Computed values

crystal  system  method  remark  change in adsorption energy from the clean surface (positive if weaker) [eV]
SiH3SiH2SiH2* on Ni/Si-terminated NiSi(111) bearing 1.9 pre-adsorbed 1-dimethylamino-2-propoxide (dmap) ligands per nm²  1.54 nm² cell, dmap: 1-dimethylamino-2-propoxide  RPBE//rev-vdW-DF2  the same calculation in rev-vdW-DF2 missed its lab check on clean surfaces; the layer has a lower arrangement that the search missed; the clean surface's cell may differ in width  -0.48
RhF6 adsorbed on Zn-precovered Rh(111) with 15.9 Zn atoms per nm²  1.01 nm² cell  optB88-vdW//rev-vdW-DF2  the same calculation in rev-vdW-DF2 missed its lab check on clean surfaces; it may split as it lands; it binds differently on the clean surface  -1.20